First-principles data

CoFeNi [P3m1] was studied in MACE-MPA-0 (machine-learned potential), where its lowest optical phonon at the zone centre (negative if imaginary) equals 94.49 cm⁻¹.
α-AlLiO2 (-1.5% uniaxial strain along [0001], other dimensions held) was studied in r²SCAN, where its lowest optical phonon at the zone centre (negative if imaginary) equals 276.9 cm⁻¹ and its mean electronic relative permittivity equals 2.916.
Au2Mn [I4/mmm] (at 5 GPa) was studied in GGA-PBE, where its lowest optical phonon at the zone centre (negative if imaginary) equals 112.6 cm⁻¹.
Ca3Ag3P2Bi [P-6] was studied in GGA-PBE, where its lowest optical phonon at the zone centre (negative if imaginary) equals 57.92 cm⁻¹.
Within PET-OMat-S (machine-learned potential), BiZr3N [Cmcm] is found to have a lowest optical phonon at the zone centre (negative if imaginary) of 62.51 cm⁻¹.
Within DFT-LDA, Zn2CdTe3 [I-4m2] is found to have a lowest optical phonon at the zone centre (negative if imaginary) of 29.04 cm⁻¹.
PdAs2 [Pa-3] was studied in r²SCAN, where its lowest optical phonon at the zone centre (negative if imaginary) equals 99.12 cm⁻¹.
Within r²SCAN, 3C-SiC (+2% uniaxial strain along [001]) is found to have a lowest optical phonon at the zone centre (negative if imaginary) of 787.0 cm⁻¹.
Within GGA-PBEsol, Zr2N2O [I4/mmm] is found to have a lowest optical phonon at the zone centre (negative if imaginary) of 160.7 cm⁻¹.
Within GGA-PBE, cubic TiPbO3 is found to have a lowest optical phonon at the zone centre (negative if imaginary) of -186.6 cm⁻¹.
Na6PBi [P-6m2] was studied in GGA-PBEsol, where its lowest optical phonon at the zone centre (negative if imaginary) equals 53.70 cm⁻¹.
AlGaInAs3 [P3m1] was studied in PET-MAD-S 1.6 (machine-learned potential), where its lowest optical phonon at the zone centre (negative if imaginary) equals 47.72 cm⁻¹.